First-principles data

r²SCAN run on amorphous InGaZnO4, Zn atom (with a share of the trapped electrons; neighbours O at 2.08, 2.08, 2.08 and 2.30 Å; nearest metal Zn at 2.53 Å; 1.79 Å from the defect) at an O vacancy holding one H (charge -1; as H on metal; the missing O was bonded to 3 In and 1 Zn; nearest metals Zn at 1.5 Å, Zn at 1.7 Å, Zn at 1.8 Å, Zn at 2.4 Å and Zn at 3.2 Å) (remark: a learned potential made the glass; metals trap two of the electrons, and in HSE06 such forms are almost never as stable as charge +1; includes a lasting rearrangement of the glass) finished: change in atomic-sphere s occupancy Δns (same atom, with the defect minus without) = 0.07